When the La-Au-Zn compound La$_4$Au$_5$Zn$_3$ in Pm is calculated with r2SCAN, the computed E$_g$^SOC is 0.00 eV.
When Am4Se7S in P1 is calculated with r2SCAN, the computed E$_g$^SOC is 0.00 eV.
When AgAuSe in P21 is calculated with r2SCAN+rVV10, the computed E$_g$^SOC is 0.00 eV.
When the Ta-Mo-Mn compound TaMoMn$_4$ in F-43m is calculated with r2SCAN, the computed E$_g$^SOC is 0.00 eV.
We ran r2SCAN on Y2Au2Al3 in C2/m and found that its computed E$_g$^SOC is 0.00 eV.
When indium monobismuthide in F-43m is calculated with HSE06, the computed E$_g$^SOC is 0.00 eV.
When Pd3PtCu4 in P4/mmm is calculated with r2SCAN, the computed E$_g$^SOC is 0.00 eV.
We ran r2SCAN on calcium platinum aluminum arsenide (Ca$_2$Pt$_7$AlAs$_3$) in I-4m2 and found that its computed E$_g$^SOC is 0.00 eV.
When neptunium telluride (NpTe$_2$) in P4/nmm is calculated with r2SCAN+rVV10, the computed E$_g$^SOC is 0.00 eV.
We ran HSE06 on Cu2InSe2S in Cc and found that its computed E$_g$^SOC is 0.00 eV.
When sodium gallium rhodium sulfide (Na$_4$GaRh$_3$S$_8$) in R-3m is calculated with HSE06, the computed E$_g$^SOC is 2.13 eV.
When the Eu-Au-In compound EuAu$_2$In$_4$ in Pnma is calculated with r2SCAN, the computed E$_g$^SOC is 0.00 eV.
When AgBiSe3 in Cmcm is calculated with HSE06, the computed E$_g$^SOC is 0.00 eV.
When palladium indium bismuth arsenide (Pd$_7$InBi$_2$As$_2$) in C2/m is calculated with r2SCAN, the computed E$_g$^SOC is 0.00 eV.
When strontium platinum ruthenium oxide (Sr$_2$PtRuO$_6$) in C2/m is calculated with r2SCAN, the computed E$_g$^SOC is 0.00 eV.
We ran r2SCAN on the W-Ru-Ir compound W$_2$Ru$_3$Ir$_3$ in Pm and found that its computed E$_g$^SOC is 0.00 eV.
We ran HSE06 on TaRuAs in Pnma and found that its computed E$_g$^SOC is 0.00 eV.
When the Ni-Pt-Zn compound NiPtZn$_3$ in C2/c is calculated with r2SCAN, the computed E$_g$^SOC is 0.00 eV.
We ran r2SCAN+U on actinium copper manganese oxide (Ac$_4$Cu$_3$MnO$_{12}$) in Im-3m and found that its computed E$_g$^SOC is 0.00 eV.
We ran HSE06 on palladium tin selenide (PdSnSe$_2$) in Pmn2$_1$ and found that its computed E$_g$^SOC is 0.00 eV.
When lithium scandium plutonium chloride (LiScPuCl$_6$) in P-31c is calculated with r2SCAN+rVV10, the computed E$_g$^SOC is 0.00 eV.
We ran HSE06 on ThRuAsN in P4/nmm and found that its computed E$_g$^SOC is 0.00 eV.
We ran r2SCAN on Pt2MnAl in P4/mmm and found that its computed E$_g$^SOC is 0.00 eV.
When yttrium iridium platinum germanide (YIrPtGe$_2$) in P4/nmm is calculated with r2SCAN, the computed E$_g$^SOC is 0.00 eV.
When palladium tin telluride (Pd$_4$SnTe) in Cmcm is calculated with HSE06, the computed E$_g$^SOC is 0.00 eV.
We ran r2SCAN on ordered ZrTe$_{0.5}$Se$_{0.5}$ in P4mm and found that its computed E$_g$^SOC is 0.00 eV.
When tin vanadium telluride (SnV$_4$Te$_8$) in F-43m is calculated with r2SCAN+rVV10, the computed E$_g$^SOC is 0.00 eV.
We ran r2SCAN on the Nb-V-W-Mo compound NbV$_2$WMo$_5$ in Cmc2$_1$ and found that its computed E$_g$^SOC is 0.00 eV.
We ran r2SCAN on Ti2MnPtSb2 in R3m and found that its computed E$_g$^SOC is 0.00 eV.
When calcium iridium palladium arsenide (Ca$_2$IrPd$_3$As$_4$) in P-4m2 is calculated with r2SCAN, the computed E$_g$^SOC is 0.00 eV.
When GaSbS in Cmc2$_1$ is calculated with r2SCAN+rVV10, the computed E$_g$^SOC is 0.00 eV.
We ran r2SCAN+rVV10 on Ca2InBi5 in I4/mmm and found that its computed E$_g$^SOC is 0.00 eV.